interstitial O in amorphous In-Ga-Zn oxide (In:Ga:Zn = 1:3:2), at a site where it rests at charge 0 as a peroxide ion, with O bonded to Ga at 1.87 Å, Zn at 2.03 Å, and O bonded to Zn at 2.13 Å, In at 2.20 Å / HSE06 (relaxed in HSE06) (remark: a learned potential made the glass; not checked against measurements, and a related check on crystals missed; one site in one model) / (2-/-) level's depth below the conduction band minimum: 1.50 eV / (2-/-) level relative to the valence band maximum: 1.36 eV
hydroxylated monoclinic ZrO2(-111), with 4.5 bridging OH per nm², reaction [C2H5O]* + Hf(NMe2)4 → NMe2* + [C2H5O]Hf(NMe2)3 (Hf(NMe2)4 = tetrakis(dimethylamido)hafnium) at a full inhibitor layer of ethanol (bound by EtOH + OH* → C2H5O* + H2O; 4.5 per nm²), less one molecule per cell,, 1.33 nm² cell, gas at 10 Pa / transition-state theory on optB88-vdW//r2SCAN+rVV10 (remark: not checked against measurements; a higher saddle may lie on the way; no saddle was found; the products lie above the transition state; with estimated vibrations) / log₁₀ of the net reaction rate per surface site (s⁻¹) at 150 °C, side reactions ignored: -19.2 / log₁₀ of the net reaction rate per surface site (s⁻¹) at 250 °C, side reactions ignored: -15.0 / log₁₀ of the net reaction rate per surface site (s⁻¹) at 350 °C, side reactions ignored: -12.1